Hf2Te (space group Cmcm), on the lattice of Ti2Te by hybrid DFT (HSE06) → density of states within about 0.2 eV of the Fermi energy 0.359 states/eV per atom
BaCaRh₄In₂ (space group No. 10), +3.6% equibiaxial strain in (001), other strain components zero by DFT (PBEsol) → density of states within about 0.2 eV of the Fermi energy 0.768 states/eV per atom, elastic strain energy 27.54 meV per atom, mean in-plane normal stress in the tension-positive convention 4.929 GPa